Computed values

alpha-LiAlO2 (space group R-3m), uniaxially strained by +1% along [0001], zero transverse strain | GGA-PBEsol | lowest optical phonon at the zone centre (negative if imaginary) 244.0 cm⁻¹